* Ga$_{7}$P$_{2}$As$_{3}$Sb$_{2}$ [P1]: HSE06 calculated largest energy gap near the Fermi level 0.955 eV, calculated occupied-unoccupied gap 0.955 eV